Calculated properties

O3-sodium cobalt oxide in No. 166, -3% axial strain in the [0001] direction by PBEsol -> lowest zone-center optical phonon frequency (negative if imaginary) 216.9 cm-1
AlGaNP in No. 160 by PET-OMat-S (machine-learned potential) -> lowest zone-center optical phonon frequency (negative if imaginary) 121.6 cm-1